Computed values

Calculations on Cr2ThO6 [C2/m] with r²SCAN yield a volume per atom of 12.0 Å^3/atom. With HSE, we obtain for rhombohedral MgTeS$_{3}$O$_{12}$ [R3, #146] a theoretical minimum direct band gap of 4.99 eV.